Simulation summary

DFT (PBEsol) predicts that LiCuO2(100) (space group C2/m) (10.0 Å thick film) has an average nearest-neighbor distance of 1.889 angstrom, a film thickness (nucleus to nucleus) of 8.110 angstrom and a closest atom–atom distance of 1.831 angstrom.
DFT (PBEsol) gives a (10-10) thin film of In2BiTe3 (slab thickness ca. 8 Å, Miller indices {211} in the underlying cubic lattice, Sc substitution at the outermost In positions) an average nearest-neighbor distance of 2.878 angstrom, a separation of the outermost nuclei along the surface normal of 5.990 angstrom and a distance from a substituted site to the nearest host atom in the film of 2.760 angstrom.
DFT (PBEsol) gives the (010) surface of Sc2AlN3 (space group C2/c) (4.6 Å film) an average nearest-neighbor distance of 2.056 angstrom, a film thickness (nucleus to nucleus) of 3.203 angstrom and a closest atom–atom distance of 1.987 angstrom.
DFT (PBE) gives the (001) surface of CaWO4 (space group I41/a) (8.6 Å film) an average nearest-neighbor distance of 1.904 angstrom, a film thickness (nucleus to nucleus) of 7.668 angstrom and a closest atom–atom distance of 1.782 angstrom.
DFT (PBEsol) gives NbCoPb(110) (space group F-43m) (4.2 Å thick film) an average nearest-neighbor distance of 2.405 angstrom, a film thickness (nucleus to nucleus) of 2.956 angstrom and a closest atom–atom distance of 2.253 angstrom.
r2SCAN meta-GGA predicts that TlSe-type thallium indium disulfide(100) (space group I4/mcm) (3.9 Å thick film) has an average nearest-neighbor distance of 2.679 angstrom, a film thickness (nucleus to nucleus) of 2.308 angstrom and a closest atom–atom distance of 2.498 angstrom.
DFT (PBEsol) gives the (001) surface of MnAs (space group Pnma) (11.9 Å film) an average nearest-neighbor distance of 2.356 angstrom, a film thickness (nucleus to nucleus) of 11.21 angstrom and a closest atom–atom distance of 2.315 angstrom.
DFT (PBE) predicts that VCrPt4(100) (space group C2/m) (8.4 Å thick film) (remark: not the ground state) has an average nearest-neighbor distance of 2.645 angstrom, a film thickness (nucleus to nucleus) of 7.106 angstrom and a closest atom–atom distance of 2.619 angstrom.
DFT-LDA gives HgZnF4(100) (space group Cmmm) (7.0 Å thick film) an average nearest-neighbor distance of 2.059 angstrom, a film thickness (nucleus to nucleus) of 6.293 angstrom and a closest atom–atom distance of 1.933 angstrom.
DFT (PBEsol) gives yttrium orthoaluminate(11-20) (space group R-3c) (5.3 Å thick film) an average nearest-neighbor distance of 1.912 angstrom, a film thickness (nucleus to nucleus) of 4.458 angstrom and a closest atom–atom distance of 1.806 angstrom.
r2SCAN+D3(BJ) gives a 2D form of monoclinic indium monoselenide (2 monolayers) an average nearest-neighbor distance of 2.660 angstrom, a separation of the outermost nuclei along the surface normal of 8.124 angstrom and a mean layer spacing of 4.847 angstrom.
DFT (PBE) predicts that hcp gold(0001) (space group P6_3/mmc) (12.2 Å thick film) has an average nearest-neighbor distance of 2.922 angstrom, a film thickness (nucleus to nucleus) of 9.804 angstrom and a closest atom–atom distance of 2.922 angstrom.